optB88-vdW gives Mo2WRuCN (space group C2) (remark: doubtful: it includes the strain energy of another functional's geometry) an energy of mixing ΔE_mix (reference states: Mo3RuCN and W3RuCN, both in space group Imm2) of 17.52 meV/atom.